DFT results

formula	symmetry	system	method	remark	result
monoclinic HfO2	P21/c, #14	interstitial Rh atom (Rh_i), spin state with total moment 0 μB for defect charge +3 and 1 μB for defect charge +2	HISS	a lower electronic state was found; an unsure charge correction; such values missed their lab check	emission FWHM at 0 K for electron capture in charge state +3 0.70 eV
β-Si3N4	-	As substituting for N (As_N), at the N site with 3 Si neighbors (average distance 1.74 Å), spin moment 1 μB in the -3 charge state and 0 μB in the -4 charge state	HSE06	it has rearranged away from the named sites; one charge is never the lowest (negative U); an unsure charge correction; such values missed their lab check	emission FWHM at 0 K for hole capture in charge state -4 0.47 eV
diamond cubic Si	Fd-3m	Zn on Si's site next to interstitial Ni, net spin 2 μB at charge 0 and 1 μB at charge -1	r²SCAN	the spin is unsure; such values missed their lab check	emission FWHM at 0 K for electron capture in charge state 0 0.08 eV; emission FWHM at 0 K for hole capture in charge state -1 0.09 eV
alpha-quartz SiO2	P3221	C on O's site next to interstitial H, net spin 1 μB at charge 0 and 0 μB at charge -1	r²SCAN	such values missed their lab check	emission FWHM at 0 K for electron capture in charge state 0 0.66 eV; emission FWHM at 0 K for hole capture in charge state -1 0.68 eV